First-principles data

GaAlAs<sub>2</sub> (#156), biaxially strained by +1% in the (0001) plane
functional: r²SCAN
remark: doubtful: two programs disagree under PBEsol
phonon thermal conductivity along the c-axis at 300 K: 35.06 W/m-K
measured: unstrained Al0.5Ga0.5As (alloy, F-43m): thermal conductivity 11 W/(m K) (alloy)

ZnCd5Se2Te4 (P3m1)
functional: PBEsol
remark: doubtful
phonon thermal conductivity along the c-axis at 300 K: 3.099 W/m-K

Zn<sub>8</sub>S<sub>6</sub>SeTe (#160)
functional: PBEsol
remark: doubtful
phonon thermal conductivity along the c-axis at 300 K: 7.623 W/m-K

Al<sub>7</sub>P<sub>2</sub>Sb<sub>5</sub> (#160)
functional: r²SCAN
remark: doubtful
phonon thermal conductivity along the c-axis at 300 K: 18.76 W/m-K

ScTaO4 (I-4m2), -2.25% uniaxial strain along [001]
functional: r²SCAN
remark: doubtful: two programs disagree under PBEsol
phonon thermal conductivity along the c-axis at 300 K: 4.756 W/m-K

chalcopyrite copper aluminum selenide (#122)
functional: r²SCAN
remark: doubtful
phonon thermal conductivity along the c-axis at 300 K: 6.135 W/m-K

hexagonal boron nitride, biaxially strained by +2.4% in the (0001) plane
functional: rev-vdW-DF2
remark: doubtful: two programs disagree under rev-vdW-DF2
phonon thermal conductivity along the c-axis at 300 K: 10.67 W/m-K
measured: unstrained BN (hexagonal, P63/mmc): thermal conductivity 1.7 W/(m K) (polycrystal, along c, 298 K, pyrolytic BN, textured)

CdSnO3 (R3c)
functional: PBEsol
remark: doubtful: two programs disagree under PBEsol
phonon thermal conductivity along the c-axis at 300 K: 6.809 W/m-K
isotopically pure lattice thermal conductivity κ<sub>pure</sub> at 300 K, averaged over x, y and z: 7.164 W/m-K

magnesium dibromide (#166)
functional: rev-vdW-DF2
remark: doubtful
phonon thermal conductivity along the c-axis at 300 K: 0.887 W/m-K

InGa<sub>2</sub>AlP<sub>4</sub> (#156)
functional: r²SCAN
remark: doubtful
phonon thermal conductivity along the c-axis at 300 K: 28.01 W/m-K

Mg<sub>2</sub>Zn<sub>3</sub>S<sub>3</sub>Te<sub>2</sub> (#160)
functional: r²SCAN
remark: doubtful
phonon thermal conductivity along the c-axis at 300 K: 3.734 W/m-K

Cd<sub>2</sub>Hg<sub>3</sub>Zn<sub>3</sub>S<sub>8</sub> (#156)
functional: r²SCAN
remark: doubtful
phonon thermal conductivity along the c-axis at 300 K: 0.647 W/m-K